Calculated properties

formula	symmetry	system	method	remark	surface energy per unit area [J/m^2]
InIr2La2	C2/c	(11-1) slab	DFT (r2SCAN)	-	1.01
Mg7PbAg16Ge8O32	I-4	(101) slab	DFT (r2SCAN)	may be polar	0.79